Simulation summary

Formula  Space group  System  Theory  Result
Ba2TiSnO6  P4mm, no. 99  -  MACE-MPA-0 (machine-learned potential)  atomic volume 14 Å^3/atom
LaLuTa2O8  P2, no. 3  on the lattice of YLuTa2O8  GGA-PBE  calculated bandgap energy 4.0 eV
GeZrO3  Pm-3m, no. 221  -  GGA-PBEsol  formation energy -2.1 eV per atom
YReOs2Si2  Cmmm  at 6 GPa  GGA-PBE  length of lattice vector a 5.515 angstrom; lattice constant b 9.168 angstrom; c-axis lattice parameter 3.817 angstrom; ρ 12.25 g/cm^3; ⟨dNN⟩ 2.552 angstrom; minimum first-shell distance around Os 2.458 angstrom
MnNiAgGe  F-43m, no. 216  -  GGA-PBE  net magnetization 1.0 Bohr magnetons per atom
VSiC2  P3m1, no. 156  -1.6% biaxial strain in the (0001) plane  GGA-PBEsol  DOS within ~0.2 eV of EF 0.447 states/eV per atom; ΔE vs. the undeformed cell 7.547 meV/atom; mean in-plane stress σ∥ (positive = tensile) -6.933 GPa
MoNbS4  P-6m2, no. 187  -1.2% biaxial strain in the (0001) plane  RPBE  DOS within ~0.2 eV of EF 0.416 states/eV per atom
Sr2TiRuO6  I4/m, no. 87  -  revPBE  net magnetization 0.2 Bohr magnetons per atom